Simulation summary

[harmonic transition-state theory on RPBE//rev-vdW-DF2] reaction Ru(Me-amd)2(CO)2* → Ru(Me-amd)2(CO)* + CO* on Ru(0001) precovered with 13.2 Al per nm², 1.59 nm² cell, Me-amd: N,N'-dimethylacetamidinate (remark: the surface itself rearranges; the search may have missed a lower arrangement of the layer; may be too fast, as any rise to the separated fragments isn't counted; the reactant is unbound in this method, so this means little): log10 of the forward rate coefficient in s⁻¹ at 200 °C = -18.3, log10 of the forward rate coefficient in s⁻¹ at 300 °C = -13.5, log10 of the forward rate coefficient in s⁻¹ at 400 °C = -10.1
[harmonic transition-state theory on optB88-vdW//rev-vdW-DF2] CH3CH2OH(ad) → CH3CH2O(ad) + H(ad) on EtCp/Rh(111) (EtCp precoverage 1.9 × 10¹⁴ cm⁻²), in-plane cell area 1.57 nm² (remark: the same calculation in rev-vdW-DF2 missed its lab check on clean surfaces' barriers): log10 of the forward rate coefficient in s⁻¹ at 200 °C = 7.3, log10 of the forward rate coefficient in s⁻¹ at 300 °C = 8.1, log10 of the forward rate coefficient in s⁻¹ at 400 °C = 8.7, log10 of the reverse reaction rate per site in s⁻¹ at unit coverages and 300 °C = 7.2
[harmonic transition-state theory on optB88-vdW//rev-vdW-DF2] loss of one H atom from adsorbed NH3 to the Ir(100) surface, leaving NH2* and H* (remark: the same calculation in rev-vdW-DF2 missed its lab check on barriers): log10 of the forward rate coefficient in s⁻¹ at 200 °C = 1.7, log10 of the forward rate coefficient in s⁻¹ at 300 °C = 3.5, log10 of the forward rate coefficient in s⁻¹ at 400 °C = 4.8, log10 of the reverse reaction rate per site in s⁻¹ at unit coverages and 300 °C = 1.0, base-10 logarithm of the reactive sticking coefficient at 300 °C = -0.7
[harmonic transition-state theory on rev-vdW-DF2] decomposition of surface-bound MoO2F2 to surface-bound MoOF2 and O on Mo(110) with 14.3 coadsorbed Zn atoms per nm², in-plane cell area 1.12 nm² (remark: this method missed its lab check on clean surfaces' barriers; the barrier may be too high, as the path starts above the reactants' lowest state; may be too fast, as any rise to the separated fragments isn't counted): log10 of the forward rate coefficient in s⁻¹ at 200 °C = -2.5, log10 of the forward rate coefficient in s⁻¹ at 300 °C = 0.3, log10 of the forward rate coefficient in s⁻¹ at 400 °C = 2.3, base-10 logarithm of the reactive sticking coefficient at 300 °C = -7.6